Calculated properties

crystal, space group, case, functional, remark, result
"Ga2O3(010) (β phase, hydroxylated, terminal OH 5.8/nm², bridging OH 5.8/nm²)", -, "band of the antisymmetric Ga-O stretch of OH bonded to two Ga (mixed with the Ga-O stretch of OH bonded to Ga; 8 modes per cell), 1.4 nm² cell", r2SCAN+rVV10, noisy force constants, Cartesian force constant of the bonded pair projected onto the bond axis 10.2 eV/Å²
gaseous SiCl3(OiPr), -, name: trichloro(isopropoxy)silane, binary-encounter-Bethe (BEB) theory on G0W0 levels//ωB97X-D3(BJ), not checked against measurements, position of the maximum in the electron ionisation cross-section 74 eV
c-boron nitride, -, "Ir substitutional on B (IrB), with the pure elements as reservoirs", r2SCAN with HSE06 band edges, not converged with the cell's size; not checked against measurements, formation energy for EF in the middle of the band gap 13.07 eV; preferred defect charge q with the electron chemical potential at mid-gap 1 e
reaction CH3OH* → CH3* + OH* on Ru(0001) precovered with 1.3 dmbd per nm², -, "1.59 nm² cell, dmbd: 2,3-dimethylbutadiene", r2SCAN+rVV10//rev-vdW-DF2, not checked against measurements, "reaction energy E_rxn, non-interacting separate adsorbates -0.98 eV"
hafnon (hafnium silicate), -, "La substitutional on Hf (LaHf), charge +1, spin 1, about C1 symmetry, nucleus: Si with 4 O at 1.60 to 1.65 Å, 1.65 Å from the atom with the most spin, mean of 2 alike", DFT-HSE06, the defect's images may have set the spin's place; the isotropic part lacks core polarization, A_iso(²⁹Si) 12.5 MHz; silicon-29 dipolar hyperfine coupling constant (A∥ − A_iso)/2 -0.46 MHz
ZB gallium arsenide, -, "vacancy–S defect pair (VAs–SAs), in the lowest form on its migration path", DFT-PBEsol, a rival form or path lies close; the same calculation in r2SCAN missed its lab check, "lowest diagonal component of the elastic dipole tensor in its principal axes, for charge state -2 and a Fermi level at the valence band edge (positive if it swells the crystal) -15.4 eV; intermediate principal double-force moment of the defect (elastic dipole, positive = expansive), charge -2, Fermi level at the top of the valence band -4.2 eV; largest principal value of the elastic dipole tensor in charge state -2 with the Fermi level at the VBM (positive for lattice expansion) -0.6 eV"
reaction of SiH(GeH3)2–OH (model compound for SiGe) with HF and the H3O⁺ ion that cleaves the Si–O linkage in water, -, "3 further explicit waters, etchant at 1 mol/L, its parts already together, associative path", LC-ωPBE-D3(BJ)/SMD//B3LYP-D4, "this method missed its lab check; no saddle was found, so a constrained structure stands in for it", "G_rel(TS2) at 25 °C (Si–O bond rupture, isolated reactants = 0) 18.1 kJ/mol"
the reactant complex of the gas-phase protolysis Hf(CH3O)Cl3 + CH3OH → Hf(CH3O)2Cl2 + HCl, -, singlet, r2SCAN-D4//ωB97X-D3(BJ), not checked against measurements, ΔH_298 with respect to the isolated reactants -79.5 kJ/mol
hafnium oxide, -, "primary Hf recoil, monoclinic baddeleyite structure, axes a < b < c, β = 99°, bonded to 7 O, 192-atom cell at 0 K, kicked along [-1 -0.09 0.02], 47° from pointing at a bonded neighbour, on a line that passes 0.8 Å from the O atom 3.5 Å ahead", r2SCAN molecular dynamics, -, peak kinetic energy of the most energetic secondary recoil for a primary recoil of 35.7 eV 5.1 eV; peak kinetic energy of the most energetic secondary recoil for a primary recoil of 42.8 eV 6.4 eV; peak kinetic energy of the most energetic secondary recoil for a primary recoil of 46.9 eV 7.0 eV; peak kinetic energy of the most energetic secondary recoil for a primary recoil of 51.4 eV 8.7 eV
"AlN(0001), with three F for every four top Al atoms", -, "C atom (in C2H5; bonded to 2 H and C, and to Al of the surface) of reacted ZnEt2 (split into C2H5Zn (on F) and C2H5 (on Al)), coverage 1.00 per nm²", PBEsol ΔSCF on r2SCAN+rVV10 geometries, "its lab check passed, but had no case like this; the slab has an unscreened polarization field; the slab's own field lowers the top's lines by roughly 0.55 eV against the substrate's; other products may be lower", binding energy Eb of the carbon 1s level with respect to the vacuum level of the surface without adsorbates (calibrated to one measured line) 289.06 eV
reaction Ru(dmbd)(CO)3* → Ru(dmbd)(CO)2* + CO* on Al-terminated RuAl(100) precovered with 1.2 dmbd per nm², -, "1.61 nm² cell, dmbd: 2,3-dimethylbutadiene", harmonic transition-state theory on RPBE//rev-vdW-DF2, "the barrier may be far too high, as the path may not begin at the reactant's lowest pose; the saddle has no imaginary mode on a rigid slab; may be too fast, as any rise to the separated fragments isn't counted; the reactant is unbound in this method, so this means little", log10 of the forward rate coefficient in s⁻¹ at 200 °C -5.5; log10 of the forward rate coefficient in s⁻¹ at 300 °C -2.6; log10 of the forward rate coefficient in s⁻¹ at 400 °C -0.6
"amorphous mixed oxide of indium, gallium and zinc in the atomic proportions 5:1:6", -, "H atom (neighbours Zn at 1.58 Å (which has 3 O); nearest O at 2.62 and 2.66 Å) at interstitial H (charge -1; as H on metal; nearest metals Zn at 1.6 Å, In at 2.6 Å, Zn at 2.7 Å, Ga at 3.1 Å and Zn at 3.1 Å)", LAK on r2SCAN geometries, "such values missed their lab check, which had only other elements; a learned potential made the glass; usually not the lowest form at this charge; includes a lasting rearrangement of the glass", C_Q (e²qQ/h) of ²H 0.063 MHz; η (EFG) 0.14
theta-alumina, "C2/m, monoclinic", "H in an interstitial position (H_i), net spin 1 μB at charge 0 and 0 μB at charge -1", r2SCAN + one-dimensional multiphonon theory with HSE06 coupling, "one charge is never the lowest (negative U); from an extrapolated curve; near or past the s-wave limit, so it only shows fast capture; such values missed their lab check badly, and real capture can be far faster", "direct nonradiative multiphonon hole capture cross section at room temperature, initial charge state -1 3.5e-13 cm²"
a-InZnO (In:Zn = 1:3), -, "O atom (bonded to 1 In and 2 Zn; 3.61 Å from the defect) at interstitial H (charge -1; as H on metal; nearest metals In at 1.8 Å, Zn at 2.5 Å, Zn at 2.6 Å, Zn at 2.7 Å and Zn at 3.2 Å)", DFT-r2SCAN, "not checked against measurements; a learned potential made the glass; usually not the lowest form at this charge; without the cell's charged background, about 0.2 eV higher per unit of positive charge; with the core hole its sign may differ", "initial-state ΔBE(O 1s) vs. the O mean in the defect-free film -0.64 eV; ΔEB(O 1s, initial state) with respect to the same site in the defect-free cell 0.09 eV"
the gas-phase ligand exchange SnCl2 + SiH2Cl2 → SnHCl + SiHCl3, -, -, transition-state theory with Eckart tunneling on ωB97M-V//ωB97X-D3(BJ), not checked against measurements, log10(k∞/cm³ molecule⁻¹ s⁻¹) at 100 °C -24.1; log10(k∞/cm³ molecule⁻¹ s⁻¹) at 200 °C -22.2; log10(k∞/cm³ molecule⁻¹ s⁻¹) at 300 °C -20.9; log10(k∞/cm³ molecule⁻¹ s⁻¹) at 400 °C -20.0
the transition state of the gas-phase reaction Hf(CH3O)(MeCp)2(CH3) + cyclo[OSiH2OSiH2OSiH2] → Hf(OSiH2OSiH2OSiH2(cyclo[C(CH3)CHCHCHCH]))(CH3O)(MeCp)(CH3), -, singlet path; second reactant: a molecular model of a siloxane ring of three Si; surface modeled: silica, ωB97X-D3(BJ), -, length of the forming Si–C bond 2.17 Å; Si–C Mayer bond order (forming bond) 0.55
the gas-phase protolysis Rh(acac)(cod) + (CH3)2NNH2 → Rh(CH3N(CH3)NH)(cod) + Hacac, -, "Hacac: acetylacetone (enol), acac: acetylacetonate, cod: 1,5-cyclooctadiene", transition-state theory with Eckart tunneling on PBE0-D3(BJ)//ωB97X-D3(BJ), the same calculation in ωB97M-V missed its lab check on rates, log10(k∞/cm³ molecule⁻¹ s⁻¹) at 100 °C -27.2; log10(k∞/cm³ molecule⁻¹ s⁻¹) at 200 °C -24.9; log10(k∞/cm³ molecule⁻¹ s⁻¹) at 300 °C -23.3; log10(k∞/cm³ molecule⁻¹ s⁻¹) at 400 °C -22.2
second transition state in the aqueous cleavage of the Si-As bond of SiF3-AsH2 (a cluster model of arsenic-doped silicon) by water, -, "3 further explicit waters, in pure water, associative path; at this point: H transfer", B3LYP-D4/C-PCM, -, length of the Si–As bond to the leaving group 2.379 Å; magnitude of the imaginary wavenumber 470 1/cm
HZO, "Pc, monoclinic", "Y–Ga defect pair (YHf–GaHf), polar orthorhombic phase, Hf and Zr in alternate (001) planes, charge -1, spin 1/2, about C1 symmetry", DD-PBE0 on HSE06 geometries, "a lower, rearranged state exists", sum of Ga atomic spin populations -0.01 electrons; sum of Hf atomic spin populations 0.00 electrons; sum of O atomic spin populations 1.02 electrons; sum of Y atomic spin populations 0.00 electrons; sum of Zr atomic spin populations -0.01 electrons
an extra Ti atom in porous organosilicate glass (SiCOH) with two methyl groups to three Si, -, "charge +1, mean over cells", r2SCAN+rVV10 on r2SCAN geometries, not checked against measurements; the glass is a bond-switching model; a lower path may be missing; an electronic state is unsure, barrier to diffuse 10 Å from its lowest-energy site 1.86 eV
Mo(110) with no preadsorbed species, -, "band of the antisymmetric Ru-C stretch of CH2 bonded to C and Ru (2 modes per cell) at the reacting site after the step Ru(dmbd)(CO)3 → Ru(dmbd)(CO)2* + CO* (dmbd = 2,3-dimethylbutadiene), 1.1 nm² cell", r2SCAN+rVV10, not checked against measurements; the product may have lower forms, "integrated IR absorption intensity per cell, polarised along the surface normal 0.8 km/mol"
"a-SiOC with 9% C and no H, with a single Sn interstitial", -, "charge 0, mean over cells' lowest sites", DFT-r2SCAN, not checked against measurements; the glass is a bond-switching model, formation energy in the Sn-rich limit (bulk Sn reference) 1.06 eV; solution energy relative to an isolated Sn atom -2.07 eV
a-InGaO (In:Ga = 3:1), -, "54 In atoms, defect-free, quenched sample 5", DFT-r2SCAN, "such values missed their lab check, which had only other elements; a learned potential made the glass", "avg. ¹¹⁵In QCC magnitude (C_Q, all sites) 194 MHz; average absolute nuclear quadrupole coupling constant (C_Q) of ¹¹⁵In for the 16 sites with 5-fold oxygen coordination 213 MHz; average absolute nuclear quadrupole coupling constant (C_Q) of ¹¹⁵In for the 34 sites with 6-fold oxygen coordination 186 MHz; average absolute nuclear quadrupole coupling constant (C_Q) of ¹¹⁵In for the 3 sites with 7-fold oxygen coordination 148 MHz"
monoclinic zirconia, "P21/c, monoclinic", "F–Ca defect pair (FO–CaZr), charge 0, spin 1/2, on the O site with 3 Zr at a mean 2.09 Å, about C1 symmetry, nucleus: Ca with 1 F at 2.23 Å and 6 O at 2.26 to 2.40 Å, part of the defect, 2.36 Å from the atom with the most spin", PBEsol on HSE06 geometries, this charge is never the stable one; the isotropic part lacks core polarization, A_iso(⁴³Ca) -8.23 MHz; anisotropic ⁴³Ca hyperfine constant b (A∥ = a + 2b) -2.49 MHz